{"compound": "gaseous Hf(MeCp)2Me(OMe)", "system": "name: methoxo(methyl)bis(methylcyclopentadienyl)hafnium", "method": "binary-encounter-Bethe (BEB) theory on G0W0 levels//ωB97X-D3(BJ)", "remark": "not checked against measurements", "total EI cross section (70 eV) [Å²]": 43.8, "total EI cross section (100 eV) [Å²]": 42.4, "total EI cross section (200 eV) [Å²]": 33.3, "total EI cross section (500 eV) [Å²]": 19.4, "total EI cross section (1000 eV) [Å²]": 11.7}
{"compound": "WC", "space_group": "P-6m2, hexagonal", "system": "WC structure, (0001) biaxial tension, equal in-plane strains, zero out-of-plane normal stress", "method": "r²SCAN", "out-of-plane strain at 0.8% biaxial strain [%]": -0.3, "out-of-plane strain at 2% biaxial strain [%]": -0.7, "out-of-plane strain at 4% biaxial strain [%]": -1.3, "out-of-plane strain at 6% biaxial strain [%]": -1.8, "out-of-plane strain at 8% biaxial strain [%]": -2.3, "out-of-plane strain at 10% biaxial strain [%]": -2.8}
{"compound": "reaction Ir(EtCp)(cod)* → Ir(cyclo[CCH2CH2CHCHCH2CH2CH])(EtCp)* + H* on Ir(211) precovered with 1.1 (EtCp) per nm²", "system": "1.82 nm² cell, cod: 1,5-cyclooctadiene", "method": "rev-vdW-DF2", "remark": "this method missed its lab check on clean surfaces' barriers; the layer rearranges into a higher form than its reference, and a lower one may exist; an adsorbate's ring lies on the surface, and has nearly left its metal; the barrier may be far too high, as the path may not begin at the reactant's lowest pose; the search may have missed a lower arrangement of the layer", "activation energy from the adsorbed reactant [eV]": 0.82}
{"compound": "α-cristobalite SiO2(101) with 4.9 single silanols per nm²", "system": "band of the Si-O stretch of OH bonded to Ru and Si (one mode per cell) at the reacting site after the step O-H* + Ru(EtCp)(dmpd) → O-Ru(dmpd)* + EtCpH (dmpd = 2,4-dimethylpentadienyl), 1.6 nm² cell", "method": "GGA-PBEsol", "remark": "not checked against measurements; the product may have lower forms; rough, from few k-points", "I_IR per cell (in-plane, x + y) [km/mol]": 130}
{"compound": "4H-SiC", "system": "Mg incorporated on the Si sublattice paired with interstitial C (Mg_Si–C_i), Si_k site, net magnetic moment 0 μB when the charge is 0 and 1 μB when it is -1", "method": "r²SCAN", "remark": "other motions may carry the capture; such barriers missed their lab check, and real ones can be far lower", "electron capture barrier from Marcus theory (initial charge state 0) [eV]": 0.07}
{"compound": "initially bare Ru(10-10), after adsorbing 6.5 H per nm²", "system": "removal of one surface atom as Ru(g), 0.92 nm² cell", "method": "r²SCAN+rVV10", "remark": "not checked against measurements; an upper bound; its electronic state is in doubt; r2SCAN+rVV10's magnetism here may be an artefact", "energy of removal at the most favourable site found, using surface ligands where any are needed [eV]": 7.89}
{"compound": "Ni_i in amorphous La2Hf2O7", "system": "for q = 0, averaged over cells with only the lowest-energy site of each counted", "method": "r²SCAN+rVV10 on r²SCAN geometries", "remark": "not checked against measurements; a learned potential made the glass", "solution energy referenced to bulk Ni [eV]": 1.53, "solution energy relative to a free Ni atom [eV]": -3.32}
{"compound": "added carbon atom in amorphous Ta50Si20N30", "system": "in one cell, at the highest saddle of the easiest endless path, with nearby atoms Si 1.89, Si 1.90, Ta 2.12, Ta 2.17, Ta 2.34 Å away, without zero-point energy", "method": "r²SCAN", "remark": "not checked against measurements; for H in metallic glasses such barriers are mostly above the measured ones; a learned potential made the glass", "Q_perm per atom, from diamond [eV]": 2.17}
{"compound": "reaction WBr5(g) + 5/4 CH3OH(g) → W(s) + 5/4 CO(g) + 5 HBr(g)", "method": "ωB97M-V with measured sublimation enthalpies", "remark": "this method missed its lab check", "298 K reaction enthalpy [eV]": 1.09}
{"compound": "Cl-substituted GaAs (F-43m, 3.12% Cl occupancy on the As site, 6.9×10²⁰ cm⁻³)", "system": "periodically repeated neutral impurities of C_2v symmetry, r2SCAN lattice of the pure host, spin-orbit coupling not included", "method": "HSE06 on r²SCAN geometries", "remark": "not checked against measurements; other states lie between the host-like edges", "calculated dopant-induced band-gap change ΔE_g between host-derived band edges [eV]": 0.116, "calculated HOMO–LUMO gap of the doped supercell over the sampled k-points [eV]": 1.305}
{"compound": "aqueous [Sr(C6H5O7)(OH)(H2O)4]²⁻", "system": "distorted square antiprismatic, singlet, ligand bound by 1 alcohol OH and 2 carboxyl O, protonated at coordinated alcohol O; ligand, in any protonation state: citrate", "method": "B3LYP-D4/C-PCM with no outer waters", "min. Sr–O bond length (ligand carboxyl O) [angstrom]": 2.525, "max r(Sr–O) for bound carboxyl O [angstrom]": 2.582, "Sr–ligand alcohol OH bond length [angstrom]": 2.567, "Sr–OH bond length [angstrom]": 2.565, "shortest strontium–water bond length [angstrom]": 2.646, "largest Sr–O_w bond distance [angstrom]": 2.747}
{"compound": "Ni2Si", "space_group": "Pnma, orthorhombic", "system": "vacancy-mediated Ca diffusion, Ni-site species + V_Ni pair, cell setting b < a < c, chemical-potential range cut off by elemental precipitation or spontaneous vacancies, stability against other compounds not imposed", "method": "PBEsol on r²SCAN geometries", "remark": "the same calculation in r2SCAN missed its lab check; an upper bound; diffusion in real samples may be far faster", "Q with thermal equilibrium vacancies (Ni-rich limit) [eV]": 2.50, "Q with thermal equilibrium vacancies (Si-rich limit) [eV]": 1.56}